First-principles data

formula & space group & system & theory & remark & result \\
\hline
Mo(CO)6 adsorbed on hydroxylated bixbyite In2O3(111), with 3.4 bridging OH per nm² & - & coverage 0.56 per nm², intact & HSE06-D3//r2SCAN+rVV10 & not checked against measurements & adsorption energy (negative if bound) -1.08 eV \\
Ge(100)-p(2×2) (clean, buckled dimers) & - & O atom (bonded to C and Si; one of 3 alike) of intact adsorbed Si(OEt)4, 0.78 nm⁻² coverage & HSE06 ΔSCF on r2SCAN+rVV10 geometries & its lab check passed, but had no case like this & core-level O 1s binding energy (from the vacuum level of the adsorbate-free surface, calibrated to one measured line) 537.60 eV \\
substrate-free ZrO$_2$ film 6 cation layers thick, cut parallel to the ($\bar{1}$11) plane of the monoclinic P21/c crystal & - & 2 H$_2$O on each face, 2 Y_Zr + 1 V_O per 44 Å² cell, dopants in the subsurface cation layer & one-shot HSE06 on r2SCAN+rVV10 orbitals and geometries & the same calculation in r2SCAN+rVV10 missed its lab check & segregation energy from the film's middle (negative if favorable) -0.215 eV per Y \\
amorphous multicomponent oxide with In, Ga and Zn cations in a mole ratio of 1:1:4 & - & Zn atom (with a share of the trapped electrons; neighbours O at 1.94, 1.96 and 2.13 Å; nearest metal Zn at 2.53 Å; 1.61 Å from the defect) at an O vacancy (charge 0; the missing O was bonded to 1 In and 2 Zn; nearest metals Zn at 1.6 Å, Zn at 1.7 Å, In at 1.8 Å, Zn at 2.8 Å and In at 3.0 Å) & HSE06 ΔSCF on r2SCAN geometries & not checked against measurements; a learned potential made the glass & core-level Zn 2p binding-energy shift (relative to its element's mean in the defect-free film) 0.18 eV \\
Cl diffusion along the Σ13 (431)[-111] symmetric tilt grain boundary in fcc Cu & - & - & PBEsol & the same calculation in r2SCAN missed its lab check; may depend on the cell's width & migration barrier of the Cl interstitial or interstitialcy (along [-111]) 1.48 eV \\
reaction Al(MeCp)I* → Al(MeCp)* + I* on Al-terminated D023-ZrAl3(110) & - & - & RPBE//rev-vdW-DF2 & no saddle was found on the path & energy of the proposed path's top above the adsorbed reactant 0.00 eV \\
Si+Ce co-substituted Hf$_{0.5}$Zr$_{0.5}$O$_2$ with the tetragonal P42/nmc structure (cation-site fractions: 3.12% Si, 3.12% Ce) & - & 0 GPa, Hf$_{15}$Zr$_{15}$SiCeO$_{64}$ quasirandom supercell, single configuration & PBEsol & not checked against measurements; the tetragonal cell is distorted, and is tetragonal only on average & shortest edge of the pseudocubic cell 5.069 Å; middle edge of the pseudocubic cell 5.069 Å; longest edge of the pseudocubic cell 5.203 Å \\
Cl-covered Re(0001) (1.0 Cl atoms per nm² on the terrace) & - & etch step *ReO3 + *Cl → ReO3Cl(g) (the Re is an adatom, and takes Cl from the terrace), cell area 1.05 nm² & r2SCAN+rVV10 & not checked against measurements; a higher saddle may lie on the way; a lower path may exist; the products lie above the transition state; the saddle covers only part of the step & activation barrier 0.85 eV; overall barrier (largest rise from any state to a later one, desorption included) 4.53 eV \\
Ru & Fm$\bar{3}$m & isotropic in-plane tensile strain, (100) orientation, out-of-plane lattice spacing optimized & r2SCAN & run without spin, though a magnetic state lies lower at the highest stress & distance between the Ru-Ru neighbours that the load stretches most (at 0% biaxial strain) 2.676 Å; distance between the Ru-Ru neighbours that the load stretches most (at 0.8% biaxial strain) 2.698 Å; distance between the Ru-Ru neighbours that the load stretches most (at 2% biaxial strain) 2.730 Å; distance between the Ru-Ru neighbours that the load stretches most (at 4% biaxial strain) 2.783 Å \\
MoP & P$\bar{6}$m2 & free-standing 1.11 nm thick (0001) film, 7 atomic layers, Mo-terminated on both sides, ordered Cl adlayer of 5.5 atoms/nm² on the top surface & PBEsol + non-self-consistent spin-orbit coupling on rescaled r2SCAN geometries & - & density of states at the Fermi level (per atom of the conductor) 0.942 states/(eV atom) \\
zinc-blende InP & F-43m & Tc on In's site, net spin 2 μB at charge +2 and 1 μB at charge +1 & DD-r2SCAN & - & transition level above valence band (+2/+1) 0.14 eV; transition level below conduction band (+2/+1) 1.34 eV \\
TaN & P-6m2 & cleavage through a sheet of Pt on Ta sites in the (10-10) plane, WC-type structure, 2.95 Pt per nm² or 1 per 4 primitive cells of the plane, neutral cell, cut between atomic planes 1.70 Å apart, with N outermost on one side and Ta on the other & r2SCAN+rVV10 on r2SCAN geometries & not checked against measurements; r2SCAN probably overstates the clean faces' magnetism & change in the rigid work of separation per Pt atom (from the pure crystal's) -4.90 eV; peak traction (in rigid separation, estimated at r2SCAN's peak opening) 44.1 GPa; relative change in the peak traction (from the pure crystal's, estimated at r2SCAN's peak opening) -32.1 % \\